Within DD-PBE0 on HSE06 geometries, Fe on Mg's site in MgO (space group Fm-3m) (charge +1, spin 5/2, about Oh symmetry) is found to have a N↑ − N↓ summed over all Fe atoms of 4.33 electrons, a N↑ − N↓ summed over all Mg atoms of 0.01 electrons and a N↑ − N↓ summed over all O atoms of 0.65 electrons.